Computed values

Crystal & Space group & Method & Remark & Alloy formation enthalpy from the Cm parent compounds CdZn$_{5}$O$_{6}$ and CdMg$_{5}$O$_{6}$ [meV atom⁻¹] \\
\hline
CdMg3Zn2O6 & Cm & rSCAN & doubtful: it includes the strain energy of another functional's geometry & -3.962 \\